First-principles data

According to DFT-r2SCAN, cubic Ni2SiO4 (space group Fd-3m) ((110) biaxial strain, ε = -0.8%) has a net magnetic moment of 0.57 μB/atom. At the HSE06+SOC level, trigonal VZrI6 (space group P-31m) (under an applied pressure of 8 GPa) (remark: not the ground state) shows a net magnetic moment of 0.25 μB/atom. According to r²SCAN+rVV10, monoclinic AuFe2C (space group C2/m) has a net magnetic moment of 0.93 μB/atom. At the BLYP level, rhombohedral RhCoF6 (space group R-3) shows a net magnetic moment of 0.50 μB/atom. According to r²SCAN+rVV10, rhombohedral RuLaBa2O6 (space group R-3) (remark: not the ground state) has a net magnetic moment of 0.30 μB/atom. At the DFT-HSE06 level, orthorhombic InZnLaEu (space group Imm2) shows a net magnetic moment of 1.80 μB/atom. According to DFT-HSE06, HfCo2Ag (space group P4/mmm) (on the lattice of HfCo2Cu) has a net magnetic moment of 0.22 μB/atom. At the HISS level, orthorhombic FeSbO4 (space group Cmmm) shows a net magnetic moment of 0.83 μB/atom. At the r²SCAN+rVV10 level, hcp Ni shows a net magnetic moment of 0.68 μB/atom. Experiment gives Ni (Fm-3m) a saturation moment per atom of 0.6 μB (bulk value). According to DFT-r2SCAN, AuCoPd2As2 (space group P-4m2) has a net magnetic moment of 0.27 μB/atom. According to optB86b-vdW, ZrV2S5Se (space group Cm) has a net magnetic moment of 0.22 μB/atom. According to DFT-r2SCAN, tetragonal CoLi2Sr2O2S2 (space group I4/mmm) has a net magnetic moment of 0.26 μB/atom. At the AM05 level, tetragonal Mo2CaO4 (space group I4_1/amd) shows a net magnetic moment of 0.00 μB/atom. According to DFT-HSE06, VMoSe3Te (space group P3m1) has a net magnetic moment of 0.17 μB/atom. According to rVV10, monoclinic TaFeTe3 (space group P2_1/m) has a net magnetic moment of 0.38 μB/atom. At the TASK level, trigonal PdCo4Fe (space group P3m1) (fixed FeCo4Ni cell) shows a net magnetic moment of 1.74 μB/atom. According to WC, normal spinel V2ZnO4 (remark: not the ground state) has a net magnetic moment of 0.56 μB/atom. At the PBEsol+SOC level, orthorhombic Mo4RuNb (space group Cmm2) shows a net magnetic moment of 0.07 μB/atom. At the PBEsol+U level, monoclinic CrLi2OCl5 (space group Cm) shows a net magnetic moment of 0.11 μB/atom. At the DFT-HSE06 level, monoclinic ordered Mo0.5W0.5Au5 (space group C2/m) shows a net magnetic moment of 0.09 μB/atom. At the DFT-PBEsol level, TaCo2Al (space group Fm-3m) (-0.75% uniaxial strain along [110]) shows a net magnetic moment of 0.49 μB/atom. As measured, unstrained TaCo2Al (L2_1, Fm-3m) has a saturation moment per atom of 0.375 μB. At the vdW-DF-C09 level, tetragonal CrSc2N3 (space group I4/mmm) (remark: not the ground state) shows a net magnetic moment of 0.46 μB/atom. At the HSEsol level, tetragonal MnLiCsTe2 (space group I-4m2) ((001) biaxial strain, ε = +0.8%) (remark: not the ground state) shows a net magnetic moment of 1.00 μB/atom. At the DFT-PBEsol level, La2MnCo3Ge4 (space group C222) (remark: doubtful) shows a net magnetic moment of 0.08 μB/atom.